Simulation summary

ordered In0.75Ga0.25Sb0.5As0.5 [Pmm2]
functional: PET-MAD-S 1.6 (machine-learned potential)
mean atomic volume: 30 Å3/atom